Calculated properties

Cs2F6NaRh in Fm-3m (+4.5% (001) biaxial strain) was studied in HSE06, where its calculated smallest direct gap equals 4.345 eV.
Li2O4PtRb2 in C2/m (using the K2Li2PtO4 cell parameters) was studied in HISS, where its calculated smallest direct gap equals 4.163 eV.
GeN2Sn in I-42d was studied in HSE06 (remark: doubtful), where its calculated smallest direct gap equals 1.090 eV.
Within SCAN, GaNOZn in Pmc21 (using the ZnAlNO cell parameters) is found to have a calculated smallest direct gap of 1.901 eV.
Within DD-r2SCANH, Cu2O in Pn-3m (+3% [110]/[001] shear strain) is found to have a calculated smallest direct gap of 1.767 eV. Experiment gives unstrained Cu2O (Pn-3m) a band gap of 2.2 eV (direct).
Within DD-r2SCANH, Ba2CaO3S3Zn3 in R3 (under biaxial strain of -4.5% in the (0001) plane, other dimensions fixed) is found to have a calculated smallest direct gap of 4.991 eV.
Within PBEsol, LaOPZn in R-3m (using the YZnPO cell parameters) is found to have a calculated smallest direct gap of 1.468 eV. Measurements on unstrained LaOPZn (P4/nmm) find a band gap of 1.5 eV (approximate).
Within PBEsol, Ge2SrTe3 in P-3m1 (using the SrSn2Te3 cell parameters) is found to have a calculated smallest direct gap of 1.134 eV.
Within evGW@r2SCAN, Al2AsGaP2 in P3m1 (at 0.5 GPa) is found to have a calculated smallest direct gap of 2.948 eV.
MgSSeZn in Pmm2 (+2% (001) biaxial strain) was studied in AM05, where its calculated smallest direct gap equals 2.020 eV.
Cd2HfO4 in C2/m was studied in EV93, where its calculated smallest direct gap equals 2.231 eV.
KScSe2 in P-3m1 was studied in QSGW, where its calculated smallest direct gap equals 3.721 eV.